Calculated properties

Crystal; Symmetry; Theory; Result
trigonal BaSrPbCl₆; P-31c, #163; r2SCAN+rVV10; "average volume of barium atoms by Bader partitioning 28.4 Å3; average volume of strontium atoms by Bader partitioning 18.8 Å3; average volume of lead atoms by Bader partitioning 24.2 Å3; average volume of chlorine atoms by Bader partitioning 37.8 Å3"
tetragonal YScAgAu; P4mm, #99; r2SCAN; "average volume of yttrium atoms by Bader partitioning 16.4 Å3; average volume of scandium atoms by Bader partitioning 11.6 Å3; average volume of silver atoms by Bader partitioning 28.2 Å3; average volume of gold atoms by Bader partitioning 29.7 Å3"
monoclinic Cs₂Sc₂ZrSe₆; C2/m, #12; r2SCAN+rVV10; "average volume of cesium atoms by Bader partitioning 36.8 Å3; average volume of scandium atoms by Bader partitioning 10.8 Å3; average volume of zirconium atoms by Bader partitioning 13.4 Å3; average volume of selenium atoms by Bader partitioning 35.5 Å3"
triclinic C₁₁H₁₇CdCl₂N₃; P-1, #2; r2SCAN+rVV10; "average volume of nitrogen atoms by Bader partitioning 12.2 Å3; average volume of hydrogen atoms by Bader partitioning 6.4 Å3; average volume of cadmium atoms by Bader partitioning 17.1 Å3; average volume of carbon atoms by Bader partitioning 9.2 Å3; average volume of chlorine atoms by Bader partitioning 34.8 Å3"